According to DFT (r2SCAN), Co4Ga3Sn in R-3m (remark: the magnetic order is undecided) has a magnetization M of 0.00 μ_B/atom.
At the DFT (r2SCAN) level, Cr2O5Ti in Cmcm (remark: the magnetic order is undecided) shows a magnetization M of 0.75 μ_B/atom.
According to DFT (r2SCAN), AsInSe in Pbam has a magnetization M of 0.00 μ_B/atom.
According to revTPSS, NaPb2Pt in Cmcm has a magnetization M of 0.00 μ_B/atom.